Calculated properties

trigonal Br6 K1 Sc2 (P3̄1m) was studied in optPBE-vdW (remark: doubtful: it includes the strain energy of another functional's geometry), where its formation energy per atom equals -1.97 eV per atom. cubic Br6 K2 Ta1 (Fm3̄m) was studied in MACE-MPA-0 (machine-learned potential), where its formation energy per atom equals -1.45 eV per atom. tetragonal Al1 Mo4 Ru5 (P4/mmm) was studied in LDA, where its density of states within about 0.2 eV of the Fermi energy equals 0.972 states/eV per atom. monoclinic Hg1 Rb2 Se2 (C2/m) (on the lattice of Cs2HgSe2) was studied in r²SCAN0, where its computed smallest direct gap equals 3.220 eV. Co2InAg3Ru4 (Amm2) (on the lattice of Co2InAg3Cu4) was studied in r²SCAN, where its magnetization M equals 0.90 μB per atom. Within optB88-vdW, rhombohedral Bi2 Ca1 Li2 Na2 (R3̄m) is found to have an electron effective mass m* of 0.06 m_e. triclinic C₆H₂Al₂Cl₂O₄ (P1̄) was studied in r²SCAN (remark: doubtful: it includes the strain energy of another functional's geometry), where its formation energy per atom equals -1.02 eV per atom. Within PBEsol+U, tetragonal Cr2 Gd1 Ge2 (I4/mmm) is found to have a computed energy gap of 0.00 eV. cubic Mg1 Ni7 (Fm3̄m) (-1% biaxial strain in the (001) plane) was studied in r²SCAN (remark: doubtful), where its magnetization M equals 0.51 μB per atom. Dy6Al2O (Fm-3m) was studied in r²SCAN, where its density of states within about 0.2 eV of the Fermi energy equals 1.888 states/eV per atom, its spin polarization around the Fermi energy equals -58.43 % and its largest local spin magnetic moment μ_spin equals 4.685 μ_B. Within TPSSh, rhombohedral ordered Al₀.₅In₀.₅S (R3m) is found to have a computed energy gap of 0.40 eV. Within r²SCAN+rVV10, tetragonal Mo1 Nb3 Ru2 (P4/mmm) (remark: doubtful) is found to have a density of states within about 0.2 eV of the Fermi energy of 0.700 states/eV per atom.